Computed values

Within LDA on r²SCAN+rVV10 geometries, a free-standing (111) slab of cubic (Fm-3m) HfO2 with 5 cation layers (44 Å² surface cell, 2 H2O added to each of the top and bottom faces) (remark: not checked against measurements) is found to have an energy of the crystal that it was cut from relative to the bulk monoclinic (P21/c) phase of 166.0 meV per cation. Within ωB97M-V//ωB97X-D3(BJ), YCl3 + SiH2 → Y(SiH2Cl)Cl2 (insertion, gas phase) (remark: this method missed its lab check on transition metals' reaction enthalpies; the bond is only partly broken in the product) is found to have a reaction enthalpy at 298 K of -154.7 kJ/mol, a Gibbs energy of reaction at 100 °C and 1 bar of -99.3 kJ/mol, a Gibbs energy of reaction at 200 °C and 1 bar of -84.1 kJ/mol, a Gibbs energy of reaction at 300 °C and 1 bar of -69.1 kJ/mol and a Gibbs energy of reaction at 400 °C and 1 bar of -54.2 kJ/mol. Within optB88-vdW//rev-vdW-DF2, the reaction NbH3(cyclo[CCHCHCHCH])(Cp)* → NbH3(Cp)* + cyclo[CCHCHCHCH]* on Si-terminated NbSi2(10-12) (remark: this method puts whole depositions too far uphill; the surface itself rearranges) is found to have a reaction energy (each species adsorbed separately) of -1.07 eV. Within transition-state theory on optB88-vdW//r²SCAN+rVV10, bis(ethylcyclopentadienyl)ruthenium adsorbed on a full inhibitor layer of ethanol (bound by EtOH → C2H5O* + ½ H2; 5.4 per nm²) on clean (0001) surface of cobalt (1.47 nm² of surface per supercell) (remark: not checked against measurements; with estimated vibrations) is found to have a log10 of the rate constant of molecular desorption in s⁻¹ (150 °C) of 10.1, a log10 of the rate constant of molecular desorption in s⁻¹ (250 °C) of 11.7 and a log10 of the rate constant of molecular desorption in s⁻¹ (350 °C) of 12.7. Within harmonic transition-state theory on rev-vdW-DF2, the surface reaction SiH3SiHSiH3(ad) → SiH3SiH(ad) + SiH3(ad) on Si-terminated MoSi2(10-11) (hexagonal phase) (remark: this method missed its lab check on barriers; the surface itself rearranges; a lower path, on which other bonds change too, may exist; the barrier may be far too high, as the path may not begin at the reactant's lowest pose) is found to have a log10 of the backward rate constant in s⁻¹ (300 °C, per site at unit coverages) of 1.4. Within PBEsol (partly with r²SCAN force constants) + T-matrix and Boltzmann transport, Er replacing Zn in rhombohedral ZnInGaO4 [R3m] (modeled as ordered, 1 x 10^20 defects per cm^3 of charge +1, ignoring phonon scattering by free carriers, mean over all directions) (remark: the same calculation in r2SCAN missed its lab check on dopants that give free carriers; the defect's scattering is probably a little low; the real, disordered material conducts heat much less well) is found to have a lattice thermal conductivity at 300 K (with only the defect's force-constant change) of 20.8 W/(m K). The reaction Si-O + HF → Si-F + H-O of one molecule with one Si-O bond in compacted amorphous SiO2 (at one 1.64 Å bond picked for a low product, with the attacked Si bonded to 4 O, and the leaving O to 2 Si at an angle of 123° to the bond, with the molecule beside it, before it reacts) was studied in r²SCAN+rVV10 (remark: the glass is a bond-switching model), where its distance from the attacked Si to the leaving O equals 1.65 Å, its distance from the attacked Si to the molecule's F equals 2.43 Å, its distance from the molecule's F to the transferred H equals 0.96 Å and its distance from the leaving O to the transferred H equals 2.25 Å. Within optB88-vdW//rev-vdW-DF2, the dissociation of adsorbed CH3C(N)NC(CH2)CHO into adsorbed CH3C(N)NC(CH2)CO and H on Cu(111) (remark: not checked against measurements) is found to have a reaction energy (each species adsorbed separately) of 0.56 eV. Within transition-state theory on rev-vdW-DF2//r²SCAN+rVV10, 3-hexyne adsorbed on TiN(111), with a full layer of O in the places of the next N, and H on one O in three (0.93 nm² cell, gas at 10 Pa) (remark: not checked against measurements) is found to have a log10 of the equilibrium fractional coverage by the intact molecule, ignoring reactions (250 °C) of -6.2. Within ωB97X-D3(BJ), gaseous TiCl3(O2CH)⁻ (doublet, anion of: trichloro(formato)titanium) is found to have a highest Hirshfeld spin population on one Cl atom of 0.03 and a Hirshfeld spin population on the formato ligand of 0.03. Within r²SCAN + transition-state theory with r²SCAN vibrations, the Si vacancy on Ni/Si-terminated fluorite NiSi2(110) (unreconstructed surface) (remark: this method missed its lab check on pure metals' adatoms; which defect holds an off-stoichiometry is unsure; this ideal face wouldn't be stable in equilibrium) is found to have a log10 of the surface mass-transport diffusivity δD in cm³/s at 100 °C (along [-110], stoichiometric crystal) of -40.8, a log10 of the surface mass-transport diffusivity δD in cm³/s at 300 °C (along [-110], stoichiometric crystal) of -29.4 and a log10 of the surface mass-transport diffusivity δD in cm³/s at 400 °C (along [-110], stoichiometric crystal) of -26.2. Within ωB97M-V/C-PCM//B3LYP-D4, HF-mediated Ge–Si bond scission in the SiGe model cluster GeH3-SiH3 in water (1 M etchant, +3 explicit H2O, direct reaction, no adduct formed) (remark: this method missed its lab check; the change with temperature is unreliable; ωB97M-V's barriers for Ge and SiGe are far above those from measured etch rates) is found to have a log10 of the Eyring rate per bond in s⁻¹ (80 °C, 1 mol/L of etchant) of -15.6.